Computed values

Formula  Space group  Functional  Remark  K$_0$ [GPa]
Na$_2$ZnSiSe$_2$S$_2$  No. 5  HSE06  doubtful: it relaxed to a cell whose proportions differ from the given one's by over 8%  32